DFT results

crystal; symmetry; case; theory; remark; top zone-centre optical mode [cm^-1]
inverse Heusler SnRuMn2; F-43m, cubic; -; GGA-PBEsol; "doubtful: the cells may be in different spin or electronic states, so their differences needn't come from the stated change; without LO-TO splitting"; 239
AsNS2F6; C2/m, monoclinic; at 0.5 GPa; PET-OMat-S+D3(BJ) (machine-learned potential); without LO-TO splitting; 1509
ordered SrAgP0.5As0.5; P-6m2, hexagonal; at 2 GPa; PET-MAD-S 1.6+D3(BJ) (machine-learned potential); without LO-TO splitting; 235
MoSrF6; R-3, rhombohedral; -; GGA-PBEsol; without LO-TO splitting; 633
Cs3TeO4Cl; P-43m, cubic; -; r²SCAN; without LO-TO splitting; 774
ordered Hf2In0.5Ga0.5O; P-6m2, hexagonal; -; GGA-PBEsol; without LO-TO splitting; 454
C54-TiSi2; -; -2.4% uniaxial strain along [100]; HSE; without LO-TO splitting; 448
CaBiS3; C2/m; -; r²SCAN; without LO-TO splitting; 422